Calculated properties

Si–Si bond breaking by F⁻ attack on Si(SiH3)F2-SiH3 in water (cluster model for Si), explicit solvation by 3 further H2O, 1 mol dm⁻³ etchant, by an associative mechanism by PBE0-D3(BJ)/SMD//B3LYP-D4 (remark: this method missed its lab check) -> ΔG‡(25 °C, largest rise from reactants or any earlier minimum) 59.9 kJ mol⁻¹, log10 of the reaction rate per bond in 1/s from the Eyring equation at 25 °C with 1 M etchant 2.3
amorphous HfO2 with 6.7 OH per nm², SnCl4 adsorbed, 1.19 nm² cell by r2SCAN+rVV10 (remark: one patch of a glass that a learned potential made) -> dipole moment change per cell upon adsorption (positive end outward = positive) -0.91 e Å, zero-point energy correction to the adsorption energy 0.06 eV, harmonic entropy change of adsorption, ΔS_ads(250 °C, 1 bar) -191 J/(mol K)
zinc-blende CdS (F-43m), B on Cd's site by DD-RSH-CAM -> closest boron–sulfur distance, charge state +1 2.01 Å, displacement of B from the lattice site in charge state +1 0.02 Å
O-transfer step from adsorbed PFO to the Rh(111) surface, PFO* → PF* + O* by RPBE//rev-vdW-DF2 -> forward activation barrier from the adsorbed reactant 1.44 eV
sub-stoichiometric tetragonal Hf0.25Zr0.75O2 (P42/nmc) with 6.25% uncompensated vacancies on O sites, relaxed lattice parameters and positions (zero stress), one Zr24Hf8O60 SQS, no configurational averaging by HSE06 (remark: the same calculation in r2SCAN+rVV10 missed its lab check) -> mean strain-clamped static permittivity, electronic plus ionic 52.7, lowest principal static dielectric constant at constant strain 19.4, second-largest principal static permittivity at constant strain 66.1, largest principal static dielectric constant at fixed strain 72.6
boron-doped 4H-SiC (P6_3mc) containing 1.0×10²¹ cm⁻³ of substitutional B_Si (2.08% of that sublattice), neutral dopants periodically arranged on hexagonal sites (4 C neighbors, symmetry 3m), undoped lattice constants from r2SCAN, SOC omitted by HSE06 on r2SCAN geometries (remark: not checked against measurements; another form is close in energy, and other methods may prefer it) -> p/NA 1
amorphous Si28B24N54C8H10 cell representing SiBCN with 8 at.% H, reaction B-N + NH3 → B-NH2 + H-N of one molecule with one B-N bond, average of 3 typical bonds by r2SCAN+rVV10 (remark: this method missed its lab check on reaction energies; the glass is a bond-switching model; this glass's gap and easiest reactions may be those of defects; at some sites the attacked bond doesn't fully break) -> overall reaction energy from the free gas molecule and guest-free glass to the product (negative if downhill) 0.07 eV
aqueous cleavage of the Si-O bond of Si(C3H7)(OH)2-OSiH3 (a cluster model of a low-k film or a silane's monolayer) by HF with H3O⁺, associative reaction path, 1 M etchant as a preformed complex, 3 added explicit waters by PBE0-D3(BJ)/SMD//B3LYP-D4 (remark: this method missed its lab check; the change with temperature is unreliable) -> per-bond log10 TST rate (rate in s⁻¹) for 1 M preassociated etchant at T = 80 °C 0.7
hydroxylated monoclinic ZrO2(-111), with 4.5 bridging OH per nm², Zr atom (in C6H17N2OZr; bonded to 2 N and O, and to 2 O of the surface) of the adsorbed product of the step O-Zr(NEtMe)3* + H2O → O-Zr(NEtMe)2(OH)* + HNEtMe (earlier: Zr(NEtMe)4 binds at O-H and loses NEtMe as HNEtMe), coverage 0.75 per nm² by HSE06 ΔSCF on r2SCAN+rVV10 geometries (remark: its lab check passed, but had no case like this; the product may have lower forms; less sure for a transition metal in a compound) -> Zr 3d5/2 core-level shift with respect to the substrate line -0.53 eV
Li2PdGa (F-43m) by RPBE + Boltzmann transport with electron-phonon scattering (remark: the same calculation in r2SCAN missed its lab check) -> resistivity due to electron-phonon scattering at 295 K 9.72 uOhm cm, electron mean free path λ at 295 K, from the ρλ product and the phonon-limited resistivity 8.92 nm
a-Al2O3 with a surface OH coverage of 7.2 per nm², reaction O-H* + MoO2Cl2 → O-MoO2Cl* + HCl at a full inhibitor layer of butyl(dimethylamino)dimethylsilane (bound by SiMe2(nBu)(NMe2) + H* → SiC6H15* + C2H7N; 2.7 per nm²), in-plane cell area 1.11 nm² by r2SCAN+rVV10 (remark: not checked against measurements; one patch of a glass that a learned potential made; the slab has a lower form) -> saddle-point energy relative to the isolated reactants 1.10 eV, Ea from the adsorbed state 1.57 eV, ΔEr for forming the adsorbed products from the non-interacting reactants 0.82 eV, E(separated products) − E(separated reactants) 0.67 eV
Ca2Hg (Pnma, no. 62), after r2SCAN structural relaxation, unit cell with b < a < c by GGA-PBEsol -> a-axis ρ₀λ figure of merit in the constant-mean-free-path approximation 29.9 ×10⁻¹⁶ Ω m², (ρ₀λ)_b, constant mean free path 14.4 ×10⁻¹⁶ Ω m², ρλ along the c axis at constant λ 31.7 ×10⁻¹⁶ Ω m², ratio λ/⟨σ⟩ of mean free path to direction-averaged conductivity (constant λ) 22.3 ×10⁻¹⁶ Ω m²